Computed values

Task: estimate the r2SCAN meta-GGA result for a Zn atom (bonded to 4 O; to 5 O without the defect; 3.45 Å from the defect) at interstitial H (charge +1; as a hydroxyl; nearest metals Ga at 2.4 Å, Ga at 2.5 Å, Zn at 2.7 Å, Ga at 3.0 Å and Ga at 3.1 Å) in InGaZnO4 in the amorphous state (remark: such values missed their lab check; a learned potential made the glass).
Answer: quadrupole coupling C_Q of ⁶⁷Zn 22.6 MHz and field-gradient asymmetry η 0.33

Q: What does PBEsol + transition-state theory with r2SCAN vibrations give for the Al vacancy on Al-terminated L12 Al3Zr(110) (unreconstructed, termination with the lowest surface energy) (remark: the same calculation in r2SCAN missed its lab check on pure metals' adatoms)?
A: The log10 of the defect's own diffusion coefficient in cm²/s at 300 °C (across [001]) is -10.3, the log10 of the surface mass-transport diffusivity δD in cm³/s at 100 °C (across [001], stoichiometric crystal) is -28.4, the log10 of the surface mass-transport diffusivity δD in cm³/s at 300 °C (across [001], stoichiometric crystal) is -22.1 and the log10 of the surface mass-transport diffusivity δD in cm³/s at 400 °C (across [001], stoichiometric crystal) is -20.3.

Task: estimate the harmonic transition-state theory on rev-vdW-DF2 result for splitting of SiH3SiH2* into co-products SiH3* and SiH2* on the (111) face of molybdenum (remark: this method missed its lab check on barriers).
Answer: log10 of the forward rate constant in s⁻¹ (200 °C) 11.1, log10 of the forward rate constant in s⁻¹ (300 °C) 11.3, log10 of the forward rate constant in s⁻¹ (400 °C) 11.5 and log10 of the backward rate constant in s⁻¹ (300 °C, per site at unit coverages) -5.0

Q: What does HSE06 on r2SCAN+rVV10 geometries give for a free-standing ZrO2 slab (parent phase: non-polar orthorhombic Pbcn, orientation: (110), cation layers: 4) (pristine surface, indexed using lattice parameters 5.0, 5.6 and 5.2 Å) (remark: this method missed its lab check; the Pbcn crystal isn't quite a minimum; it may have no barrier to the lower form; only metastable; the k-mesh can miss a band edge)?
A: The ionisation energy (from the bulk band edge, mean of both faces) is 7.29 eV.

Task: estimate the r2SCAN meta-GGA result for the hydrogen interstitial in zinc-blende Si0.5Ge0.5 in No. 216 (an ordered alloy, charge +1, C3v symmetry, local vibrational mode: the 3rd highest of 3, a bend or wag of H across its bonds to Si and Ge, 2-fold degenerate, in a phonon gap) (remark: its lab check passed, but had no case like this; less sure, as it changed much in a smaller cell).
Answer: harmonic wavenumber 303 cm-1

Task: estimate the harmonic transition-state theory on rev-vdW-DF2 result for the loss of one Si atom from adsorbed SiSiSi to the Ir(111) surface, leaving Si2* and Si* (remark: this method missed its lab check on barriers; an adsorbate's atoms are at most weakly bonded to each other; the barrier may be too low, as DFT didn't follow the whole path; a reactant or product has no intact minimum).
Answer: log10 of the forward rate constant in s⁻¹ (200 °C) 8.3, log10 of the forward rate constant in s⁻¹ (300 °C) 9.0 and log10 of the forward rate constant in s⁻¹ (400 °C) 9.6

Q: What does ωB97M-V//ωB97X-D3(BJ) give for gaseous Mo(CNMe) (name: (methyl isocyanide)molybdenum) (remark: a ground state's spin is unsure)?
A: The electronic energy of the septet relative to the quintet is 0.11 eV.

Task: estimate the optB88-vdW//rev-vdW-DF2 result for CH2CH* dissociation to CH2* and CH* on the mixed Ni/Si termination of NiSi(010) (b < a < c setting) (remark: not checked against measurements).
Answer: reaction energy (each species adsorbed separately) -0.30 eV